Computed values

gaseous SbEt⁺, doublet, cation of: ethylantimony by ωB97X-D3(BJ) -> ZPE 1.716 eV, harmonic wavenumber of the highest-frequency mode 3160 cm⁻¹
gaseous MoF3Cl3⁻, doublet, anion of: trichlorotrifluoromolybdenum by ωB97X-D3(BJ) -> ZPE 0.287 eV, smallest harmonic wavenumber 88 cm⁻¹, harmonic wavenumber of the highest-frequency mode 687 cm⁻¹
gaseous CuBr2, name: copper dibromide by ωB97X-D3(BJ) -> ZPE 0.043 eV
gaseous YMe2(OH)⁻, doublet, anion of: hydroxodimethylyttrium by ωB97X-D3(BJ) -> ZPE 2.106 eV
gaseous AuMe(CO), name: carbonyl(methyl)gold by ωB97X-D3(BJ) -> ZPE 1.190 eV, smallest harmonic wavenumber 89 cm⁻¹, harmonic wavenumber of the highest-frequency mode 3129 cm⁻¹
gaseous C2F6⁻, doublet, much stretched, anion of: hexafluoroethane by ωB97X-D3(BJ) (remark: the ion is at best metastable) -> ZPE 0.668 eV, smallest harmonic wavenumber 46 cm⁻¹, harmonic wavenumber of the highest-frequency mode 1361 cm⁻¹
gaseous AlH(NHMe)⁻, singlet, anion of: hydrido(methylamido)aluminium by ωB97X-D3(BJ) -> ZPE 1.591 eV, smallest harmonic wavenumber 166 cm⁻¹, harmonic wavenumber of the highest-frequency mode 3593 cm⁻¹
gaseous Mo(NMe2)4⁺, doublet, cation of: tetrakis(dimethylamido)molybdenum by ωB97X-D3(BJ) -> ZPE 9.019 eV
gaseous CHBrI2⁺, doublet, rearranged, cation of: bromodiiodomethane by ωB97X-D3(BJ) -> ZPE 0.481 eV, smallest harmonic wavenumber 120 cm⁻¹, harmonic wavenumber of the highest-frequency mode 3215 cm⁻¹
gaseous NbF5(AsH3)⁺, doublet, in loosely held pieces, cation of: (arsine)pentafluoroniobium by ωB97X-D3(BJ) -> ZPE 0.972 eV
gaseous H2NO⁻, singlet, anion of: aminoxyl radical by ωB97X-D3(BJ) -> ZPE 0.705 eV
gaseous Ir(MeCp)(C2H4)2⁻, doublet, anion of: bis(ethylene)(methylcyclopentadienyl)iridium by ωB97X-D3(BJ) (remark: the ion is at best metastable) -> ZPE 5.893 eV
gaseous CuCl(NH2)⁺, singlet, rearranged, cation of: amidochlorocopper by ωB97X-D3(BJ) -> ZPE 0.805 eV, smallest harmonic wavenumber 120 cm⁻¹, harmonic wavenumber of the highest-frequency mode 3548 cm⁻¹
gaseous HCN, name: hydrogen cyanide by ωB97X-D3(BJ) -> ZPE 0.451 eV
gaseous Cu(CO)2⁺, singlet, cation of: dicarbonylcopper by ωB97X-D3(BJ) -> ZPE 0.416 eV, smallest harmonic wavenumber 50 cm⁻¹, harmonic wavenumber of the highest-frequency mode 2364 cm⁻¹
gaseous CoMe(CO)3, name: tricarbonyl(methyl)cobalt by ωB97X-D3(BJ) (remark: a ground state's spin is unsure) -> ZPE 1.673 eV